Computed values

1. CaGeO3 (space group R-3), (11-20) surface, 7.7 Å film: r2SCAN meta-GGA calculated E_gap 3.3 eV
2. BeGeAs2 (space group I-42d, #122), tellurium-on-arsenic substitution (Te(As)), 1 in 20: MS0 (remark: doubtful: it includes the strain energy of another functional's geometry) substitution energy 1.4 eV
3. Au2Al (space group Fmmm, #69): GAM D(E) averaged from about 0.4 eV below to about 0.4 eV above EF 0.242 states/eV per atom
4. RhCu5(010) surface (space group C2/m, #12), 3.6 Å film: HSE06 hybrid DFT D(E) averaged from about 0.2 eV below to about 0.2 eV above EF 0.374 states/eV per atom
5. TiCu2Al4 (space group R3m): EAM (force field) arithmetic mean of the Voigt and Reuss shear moduli 28.05 GPa, Young's modulus E in the Hill approximation 75.30 GPa, elastic stiffness constant C11 140.6 GPa, elastic stiffness constant C12 70.82 GPa, elastic stiffness constant C13 52.98 GPa, elastic stiffness constant C33 99.22 GPa
6. Cu2HgSiSeSTe2 (space group Cm, #8): PET-MAD-S 1.6 (machine-learned potential) speed of sound (shear waves, polycrystal) 1.688 km/s, θD from elastic constants 194.3 K
7. Mg10LaPd2 (space group P-1, #2), neutral hydrogen interstitial (H(i)), 26-atom cell: GAM D(E) averaged from about 0.4 eV below to about 0.4 eV above EF 0.584 states/eV per atom
8. CuTi2Sb3 (space group P-4m2, #115), arsenic-on-antimony substitution (As(Sb)) (5-fold site), 1 in 12: HSE06 hybrid DFT D(E) averaged from about 0.4 eV below to about 0.4 eV above EF 0.457 states/eV per atom